| crystal | space group | method | density of states at the Fermi energy [per eV per atom] |
|---|---|---|---|
| AuHf4S8 | F-43m, #216 | r2SCAN | 0.28 |